DFT results

With PBEsol+DMFT, we obtain for Ta5NbS6 (space group P-31m) a calculated band gap of 0.00 eV.